Calculated properties

| compound | space group | case | theory | density of states within about 0.2 eV of the Fermi energy [states/eV per atom] | mean carrier speed at the Fermi energy [10⁵ m/s] |
|---|---|---|---|---|---|
| CuInSe<sub>2</sub> (copper indium selenide) | R-3m | ε<sub>biax</sub> = +3% in the (0001) plane | PBEsol+SOC | 0.500 | 4.294 |